DFT results

DFT-r2SCAN gives a (001) film of PtPd3Ag2 (about 8 Å thick (on the ordered crystal's own axes), with Cu for the outermost Ag) an electron work function of 4.96 eV.